Calculated properties

Q: What does DFT (r2SCAN) give for Co at the Σ5 (310)[001] symmetric tilt grain boundary in fcc Cu (substituting for Cu 1.6 Å from the boundary plane, one solute atom per 0.81 nm²) (remark: this method missed its lab check)?
A: The segregation energy from substitutional solution in bulk copper (negative when the solute is bound) is 0.03 eV.